DFT results

## CoVSe<sub>4</sub> (Cm)
r2SCAN+rVV10 results
imaginary part of the interband dielectric function at 3 eV: 13
imaginary part of the interband dielectric function at 5 eV: 7.4

## YRh5In4 (P4/mmm)
DFT-r2SCAN results
imaginary part of the interband dielectric function at 3 eV: 9.6
imaginary part of the interband dielectric function at 5 eV: 11

## LaNb4O6 (P4/mmm)
DFT-r2SCAN results
imaginary part of the interband dielectric function at 3 eV: 7.1
imaginary part of the interband dielectric function at 5 eV: 5.8

## Pd<sub>3</sub>PtSb<sub>2</sub> (Cmc2<sub>1</sub>)
DFT-r2SCAN results
imaginary part of the interband dielectric function at 0.5 eV: 54
imaginary part of the interband dielectric function at 0.75 eV: 52
imaginary part of the interband dielectric function at 1 eV: 41
imaginary part of the interband dielectric function at 1.25 eV: 37
imaginary part of the interband dielectric function at 1.5 eV: 34
imaginary part of the interband dielectric function at 2 eV: 21

## La<sub>3</sub>IrPt<sub>2</sub>Sn<sub>3</sub> (P-62m)
DFT-r2SCAN results
imaginary part of the interband dielectric function at 3 eV: 16
imaginary part of the interband dielectric function at 5 eV: 11

## Ti<sub>5</sub>P<sub>3</sub>O (P6<sub>3</sub>/mcm)
DFT-r2SCAN results
imaginary part of the interband dielectric function at 3 eV: 11
imaginary part of the interband dielectric function at 5 eV: 11

## CaIrGe (P2<sub>1</sub>/c)
DFT-r2SCAN results
imaginary part of the interband dielectric function at 0.5 eV: 44
imaginary part of the interband dielectric function at 0.75 eV: 39
imaginary part of the interband dielectric function at 1 eV: 31
imaginary part of the interband dielectric function at 1.25 eV: 21
imaginary part of the interband dielectric function at 1.5 eV: 17
imaginary part of the interband dielectric function at 2 eV: 14

## PdInTiTe3 (P21/m)
r2SCAN+rVV10 results
imaginary part of the interband dielectric function at 3 eV: 14
imaginary part of the interband dielectric function at 5 eV: 8.1

## TmIr<sub>2</sub> (Fd-3m)
DFT-r2SCAN results
imaginary part of the interband dielectric function at 0.5 eV: 77
imaginary part of the interband dielectric function at 0.75 eV: 75
imaginary part of the interband dielectric function at 1 eV: 69
imaginary part of the interband dielectric function at 1.25 eV: 49
imaginary part of the interband dielectric function at 1.5 eV: 39
imaginary part of the interband dielectric function at 2 eV: 38

## Ba<sub>2</sub>MgAu<sub>3</sub>Sn<sub>4</sub> (P-4m2)
DFT-r2SCAN results
imaginary part of the interband dielectric function at 3 eV: 12
imaginary part of the interband dielectric function at 5 eV: 5.8

## Y<sub>2</sub>Ga<sub>2</sub>Ge (C2/m)
DFT-r2SCAN results
imaginary part of the interband dielectric function at 0.5 eV: 57
imaginary part of the interband dielectric function at 0.75 eV: 32
imaginary part of the interband dielectric function at 1 eV: 23
imaginary part of the interband dielectric function at 1.25 eV: 20
imaginary part of the interband dielectric function at 1.5 eV: 17
imaginary part of the interband dielectric function at 2 eV: 18

## Sc<sub>2</sub>PdZn (P4/mmm)
DFT-r2SCAN results
imaginary part of the interband dielectric function at 0.5 eV: 56
imaginary part of the interband dielectric function at 0.75 eV: 18
imaginary part of the interband dielectric function at 1 eV: 18
imaginary part of the interband dielectric function at 1.25 eV: 15
imaginary part of the interband dielectric function at 1.5 eV: 14
imaginary part of the interband dielectric function at 2 eV: 9.3

## Y<sub>3</sub>NiAl<sub>3</sub>Ge<sub>2</sub> (P-62m)
DFT-r2SCAN results
imaginary part of the interband dielectric function at 0.5 eV: 26
imaginary part of the interband dielectric function at 0.75 eV: 8.9
imaginary part of the interband dielectric function at 1 eV: 12
imaginary part of the interband dielectric function at 1.25 eV: 21
imaginary part of the interband dielectric function at 1.5 eV: 26
imaginary part of the interband dielectric function at 2 eV: 16

## La<sub>2</sub>Rh<sub>3</sub>IrGa<sub>4</sub> (P-4m2)
DFT-r2SCAN results
imaginary part of the interband dielectric function at 3 eV: 12
imaginary part of the interband dielectric function at 5 eV: 6.3

## La<sub>3</sub>Mg<sub>2</sub>Sn<sub>4</sub> (C2/m)
DFT-r2SCAN results
imaginary part of the interband dielectric function at 3 eV: 17
imaginary part of the interband dielectric function at 5 eV: 7.2

## PdPt<sub>9</sub>In<sub>2</sub> (P4/mmm)
DFT-r2SCAN results
imaginary part of the interband dielectric function at 0.5 eV: 136
imaginary part of the interband dielectric function at 0.75 eV: 75
imaginary part of the interband dielectric function at 1 eV: 50
imaginary part of the interband dielectric function at 1.25 eV: 42
imaginary part of the interband dielectric function at 1.5 eV: 32
imaginary part of the interband dielectric function at 2 eV: 24

## Pt<sub>2</sub>Ag<sub>6</sub>Au (C2/m)
DFT-r2SCAN results
imaginary part of the interband dielectric function at 3 eV: 8.4
imaginary part of the interband dielectric function at 5 eV: 4.4

## Ti<sub>2</sub>NbGa<sub>3</sub> (Cmmm)
DFT-r2SCAN results
imaginary part of the interband dielectric function at 0.5 eV: 53
imaginary part of the interband dielectric function at 0.75 eV: 39
imaginary part of the interband dielectric function at 1 eV: 32
imaginary part of the interband dielectric function at 1.25 eV: 24
imaginary part of the interband dielectric function at 1.5 eV: 19
imaginary part of the interband dielectric function at 2 eV: 17

## YAlGe (Cmcm)
DFT-r2SCAN results
imaginary part of the interband dielectric function at 0.5 eV: 21
imaginary part of the interband dielectric function at 0.75 eV: 22
imaginary part of the interband dielectric function at 1 eV: 29
imaginary part of the interband dielectric function at 1.25 eV: 24
imaginary part of the interband dielectric function at 1.5 eV: 22
imaginary part of the interband dielectric function at 2 eV: 22

## MnPdAu<sub>2</sub> (P4/mmm)
DFT-r2SCAN results
imaginary part of the interband dielectric function at 0.5 eV: 36
imaginary part of the interband dielectric function at 0.75 eV: 36
imaginary part of the interband dielectric function at 1 eV: 42
imaginary part of the interband dielectric function at 1.25 eV: 35
imaginary part of the interband dielectric function at 1.5 eV: 31
imaginary part of the interband dielectric function at 2 eV: 21

## ScNbRu<sub>2</sub> (P4/mmm)
DFT-r2SCAN results
imaginary part of the interband dielectric function at 0.5 eV: 14
imaginary part of the interband dielectric function at 0.75 eV: 27
imaginary part of the interband dielectric function at 1 eV: 26
imaginary part of the interband dielectric function at 1.25 eV: 25
imaginary part of the interband dielectric function at 1.5 eV: 24
imaginary part of the interband dielectric function at 2 eV: 36

## PtIn<sub>4</sub> (I4/mmm)
DFT-r2SCAN results
imaginary part of the interband dielectric function at 3 eV: 9.7
imaginary part of the interband dielectric function at 5 eV: 4.9

## CuPdSe<sub>3</sub> (P2<sub>1</sub>/m)
DFT-r2SCAN results
imaginary part of the interband dielectric function at 0.5 eV: 62
imaginary part of the interband dielectric function at 0.75 eV: 49
imaginary part of the interband dielectric function at 1 eV: 42
imaginary part of the interband dielectric function at 1.25 eV: 34
imaginary part of the interband dielectric function at 1.5 eV: 27
imaginary part of the interband dielectric function at 2 eV: 18

## Mg<sub>3</sub>Au<sub>4</sub>Al (P4/mmm)
DFT-r2SCAN results
imaginary part of the interband dielectric function at 0.5 eV: 35
imaginary part of the interband dielectric function at 0.75 eV: 40
imaginary part of the interband dielectric function at 1 eV: 27
imaginary part of the interband dielectric function at 1.25 eV: 30
imaginary part of the interband dielectric function at 1.5 eV: 34
imaginary part of the interband dielectric function at 2 eV: 18